Simulation summary

## SrCa2SbN [P4/mmm]
DFT (r2SCAN) results
ratio of bulk modulus to shear modulus: 1.19
longitudinal sound velocity: 5.46 km/s
vt: 3.44 km/s
average speed of sound: 3.79 km/s
θD: 388 K
minimum lattice thermal conductivity: 0.81 W/m-K

## Sc3CSbN [P-3m1]
DFT (r2SCAN) results
bare Drude plasma energy: 4.05 eV
minimum unscreened plasma energy over polarizations: 0.33 eV
ħω of the lowest plasmon: 13.41 eV
quasi-static Q_LSPR (−ε1/ε2) at 633 nm: 0.04
opaque-surface solar absorptance α_sol: 46 %
visible light transmittance of a 10 nm film: 38 %

## tetragonal Ba2AuGa7 [P4mm]
DFT (r2SCAN) results
remark: metallic, and in good metals electrons carry most of the heat
ratio of bulk modulus to shear modulus: 1.84
longitudinal sound velocity: 3.75 km/s
vt: 2.11 km/s
average speed of sound: 2.34 km/s
θD: 247 K
minimum lattice thermal conductivity: 0.56 W/m-K

## rhombohedral Ba2Pt6SiP [R-3m]
DFT (r2SCAN) results
E_f: -0.90 eV per atom